{"compound": "Cu3Au-type TiIr3", "method": "GGA-PBEsol", "density of states within about 0.2 eV of the Fermi energy [states/eV per atom]": 0.668, "average vF [10⁵ m/s]": 4.886}
{"compound": "Zr4FeNi", "space_group": "P4/mmm", "method": "r²SCAN+SOC", "density of states within about 0.2 eV of the Fermi energy [states/eV per atom]": 1.015, "highest spin moment of any atom [μ_B]": 1.788, "max. abs. orbital moment on a single atom [μ_B]": 0.029}
{"compound": "Ag1 Co4 Nb1", "space_group": "No. 216", "method": "LDA", "density of states within about 0.2 eV of the Fermi energy [states/eV per atom]": 1.502, "spin polarisation in the vicinity of the Fermi level [%]": -50.93, "highest spin moment of any atom [μ_B]": 0.642}
{"compound": "Mg1 Ni2 Sc1 Y1", "space_group": "No. 119", "method": "HISS", "density of states within about 0.2 eV of the Fermi energy [states/eV per atom]": 0.535}
{"compound": "NiAu2CuSn2", "space_group": "Immm", "system": "at 16 GPa", "method": "LDA", "density of states within about 0.2 eV of the Fermi energy [states/eV per atom]": 0.374}
{"compound": "Be4ZrTi", "space_group": "Immm", "system": "-1% biaxial strain in the (001) plane", "method": "r²SCAN", "density of states within about 0.2 eV of the Fermi energy [states/eV per atom]": 0.485, "ΔE vs. the undeformed cell [meV atom⁻¹]": 2.234, "half-trace of the in-plane stress tensor (compression negative) [GPa]": -2.977}
{"compound": "Ag1 Cu4 Li5", "space_group": "No. 65", "system": "uniaxial strain ε = -2.25% along [100]", "method": "LDA", "density of states within about 0.2 eV of the Fermi energy [states/eV per atom]": 0.295}
{"compound": "Al1 Mg1 Ni2", "space_group": "No. 225", "method": "AM05", "density of states within about 0.2 eV of the Fermi energy [states/eV per atom]": 0.584, "average vF [10⁵ m/s]": 5.644}
{"compound": "Co1 Ni5", "space_group": "No. 187", "method": "OFR2", "density of states within about 0.2 eV of the Fermi energy [states/eV per atom]": 1.479, "spin polarisation in the vicinity of the Fermi level [%]": -78.60, "highest spin moment of any atom [μ_B]": 1.758}
{"compound": "Al2 In2 P1 Sb3", "space_group": "No. 160", "method": "GAM", "density of states within about 0.2 eV of the Fermi energy [states/eV per atom]": 0.056}
{"compound": "Cu2 In2 Sb1", "space_group": "No. 164", "method": "LDA", "density of states within about 0.2 eV of the Fermi energy [states/eV per atom]": 0.421}
{"compound": "BaCoNiP2", "space_group": "I-4m2", "method": "rev-vdW-DF2+SOC", "density of states within about 0.2 eV of the Fermi energy [states/eV per atom]": 0.920, "highest spin moment of any atom [μ_B]": 0.296, "max. abs. orbital moment on a single atom [μ_B]": 0.024}
{"compound": "As1 La2 Se1", "space_group": "No. 123", "method": "AM05", "density of states within about 0.2 eV of the Fermi energy [states/eV per atom]": 0.423, "average vF [10⁵ m/s]": 6.143}
{"compound": "Nb2 S1", "space_group": "No. 129", "system": "uniaxial strain ε = +1% along [110]", "method": "HSEsol", "density of states within about 0.2 eV of the Fermi energy [states/eV per atom]": 0.471}
{"compound": "C1 Ga1 Zr2", "space_group": "No. 194", "method": "N12", "density of states within about 0.2 eV of the Fermi energy [states/eV per atom]": 0.342, "total-energy difference E − E_R3m [meV atom⁻¹]": -26.11}
{"compound": "Ba4SbAs", "space_group": "P4/mmm", "system": "on the lattice of Sr4SbAs", "method": "HSE", "density of states within about 0.2 eV of the Fermi energy [states/eV per atom]": 0.399}